DFT results

In substituting for Ti (next to 3 S and 3 Se) in TiSnS3Se (space group P3m1) (1 in 6) was studied in r²SCAN+D3(BJ), where its lattice parameter along the a axis equals 3.598 angstrom, its unit-cell parameter c equals 23.98 angstrom, its average of the 6 shortest interatomic distances from the doping site equals 2.693 angstrom and its volume change per atom equals 1.518 %.
Within PBE+D3(BJ), P substituting for S (site 4 of 6) in Bi2Sb2S3Se3 (space group Pm) (8.33% P) is found to have a lattice parameter along the a axis of 11.17 angstrom, a b of 3.968 angstrom, a unit-cell parameter c of 11.46 angstrom, an average of the 3 shortest interatomic distances from the doping site of 2.672 angstrom and a volume change per atom of -0.897 %.
Within PBE, rocksalt NaBr (space group Fm-3m) is found to have a lattice parameter along the a axis of 6.035 angstrom. Experimentally, NaBr (Fm-3m) has a = 5.962 Å.
MgCuO2 (space group Pmn2_1) was studied in PBEsol, where its lattice parameter along the a axis equals 3.302 angstrom, its b equals 5.370 angstrom, its unit-cell parameter c equals 5.196 angstrom, its crystal density equals 4.320 g/cm³, its ⟨d_NN⟩ equals 1.942 angstrom and its minimum distance between any two atoms equals 1.926 angstrom.
Within PBEsol, P on the C site (P(C)) (site 6 of 6) in MoSiC2 (space group P3m1) (16.7% P doping) is found to have a lattice parameter along the a axis of 3.125 angstrom, a unit-cell parameter c of 17.49 angstrom, an average of the 4 shortest interatomic distances from the doping site of 2.247 angstrom and a volume change per atom of 7.201 %.
Within PBE, TaGeSi (space group P3212) is found to have a lattice parameter along the a axis of 4.907 angstrom and a unit-cell parameter c of 6.711 angstrom.
Within PBE, B substituting for C (site 3 of 3) in 6H-SiC (space group P63mc) (1 in 24) is found to have a lattice parameter along the a axis of 3.099 angstrom, a unit-cell parameter c of 15.26 angstrom, an average of the 4 shortest interatomic distances from the doping site of 1.953 angstrom and a volume change per atom of 0.905 %.
Cd on the Ga site (Cd(Ga)) in ordered IrIn1.25Ga0.75 (space group P-43m) (1 of 6 replaced) was studied in r2SCAN, where its lattice parameter along the a axis equals 6.216 angstrom, its average of the 4 shortest interatomic distances from the doping site equals 2.770 angstrom and its volume change per atom equals 1.226 %.